RPBE//r2SCAN+rVV10 predicts that the reaction P(SiH3)3(g) + Cl* → P(SiH3)2* + SiH3Cl(g) (exchange with a surface group; the two bonds swap partners) at a surface Sn atom next to Ge on Cl-covered Ge(001)-2×1 (2.56 nm² cell) (remark: not checked against measurements) has a ΔE_ads before reaction (negative if bound) of 1.10 eV, a reaction energy from separated reactants to separated products of 0.31 eV, an E_rxn with the gaseous product still adsorbed, relative to the separated reactants of 1.37 eV and a desorption energy E_des (gaseous product) of -1.05 eV. rev-vdW-DF2//r2SCAN+rVV10 predicts that the etch step H2O2(g) → H2O (near the surface, with no covalent bond to it) + O (on the site's own Si and its neighbour Si), with the surface's Si-Si (the named bond) parted (the first reaction of H2O2 near the Si-Si chain bond of (*Si)(*SiH)Si(OH)2; once the site has reacted with 1 H2O) on Si(110) surface with each topmost Si atom bonded to one H atom (in-plane cell area of 1.25 nm²) (remark: not checked against measurements) has an energy of adsorption before reaction (negative = favourable) of -0.57 eV and a reaction energy from separated reactants to product of -5.17 eV. RPBE//r2SCAN+rVV10 predicts that the reaction O-WF5* + HCOOH → O-WF4(O2CH)* + HF (co-reactant's ligand exchange; following O-H* + WF6 → O-WF5* + HF; the grafted W is bonded to one O of the surface) on α-cristobalite SiO2(101) with a single-silanol surface concentration of 4.9 × 10¹⁴ cm⁻² (simulation cell of area 1.63 nm²) (remark: not checked against measurements) has a pre-reaction adsorption energy (negative = energetically favorable) of -0.33 eV, a reaction energy from separated reactants to separated products of 0.61 eV, a reaction energy from separated reactants to separated products at the most favorable site found of 0.64 eV, a net energy change for adsorption plus surface reaction, starting from separated reactants and excluding product desorption of 0.30 eV and a desorption energy of the gaseous byproduct of 0.30 eV. rev-vdW-DF2//r2SCAN+rVV10 predicts that the reaction Ga(CH3)3(g) → Ga(CH3)2* + CH3* (dissociative adsorption; Ga(CH3)2 goes to the N atom and CH3 to the In atom) at two top atoms that face each other across a trough (bare In and bare N) on clean (10-10)-oriented InN surface (surface supercell of 1.61 nm²) (remark: not checked against measurements) has a ΔE_ads before reaction (negative if bound) of -1.54 eV and a reaction energy relative to the separated reactants of -1.82 eV. r2SCAN+rVV10 gives the etch step (*Ge)3GeBr + HCl(g) → (*Ge)2GeBrCl + *GeH (HCl breaking the Ge-Ge back bond) on H-terminated Ge(111) with one H per top-layer Ge atom (cell area 1.25 nm²) (remark: not checked against measurements) an adsorption energy of the reactant in the initial state, negative when bound of -0.22 eV and a reaction energy from the separated reactants to the product of 0.56 eV. ωB97M-V//r2SCAN+rVV10 predicts that the reaction SiH4(g) → SiH3* + H* (dissociative adsorption; SiH3 goes to the Al atom and H to the N atom) at two top atoms that face each other across a trough (bare Al and bare N) on clean (10-10)-oriented AlN surface (surface supercell of 1.23 nm²) (remark: not checked against measurements) has a ΔE_ads before reaction (negative if bound) of -0.57 eV and a reaction energy relative to the separated reactants of -1.54 eV. HSE06-D3(BJ)//r2SCAN+rVV10 with a ωB97M-V cluster correction gives the etch step (*C)2(*CH)CH + HCl(g) → (*C)2CHCl + *CH2 (HCl breaking the C-C dimer bond) on diamond(100)-(2×1), with one H on each dimer atom (1.01 nm² cell) (remark: not checked against measurements) an energy of adsorption before reaction (negative = favourable) of -0.16 eV and a reaction energy from separated reactants to product of 1.48 eV. rev-vdW-DF2//r2SCAN+rVV10 predicts that the etch step (*Si)GeF3 + HF(g) → *SiH + GeF4(g) (HF breaking the last Ge-Si back bond; once the site has reacted with 2 HF) on Si0.5Ge0.5(100)-(2×1), with one H on each dimer atom (at the Ge that starts bonded to F at 1.73, F at 1.75, F at 1.75 and Si at 2.39 Å, whose 2.39 Å bond breaks, 1.22 nm² cell) (remark: not checked against measurements; one random arrangement of the alloy) has an energy of adsorption before reaction (negative = favourable) of -0.41 eV.